DFT results

Within DFT (PBEsol), the band of the torsion of OH bonded to Si (one mode per cell) at the reacting site before the step Hf-O-H* + ZnEt2 → Hf-O-ZnEt* + C2H6 (earlier: HfCl4 binds at O-H and loses Cl as HCl, then H2O replaces the grafted group's Cl with OH, releasing HCl (three times)) on α-cristobalite SiO2(101) surface with 4.9 single silanol groups per nm² (in-plane cell area of 1.6 nm²) (remark: not checked against measurements; rough, from few k-points) is found to have an infrared intensity per cell, sum of the two in-plane polarizations of 69 km/mol.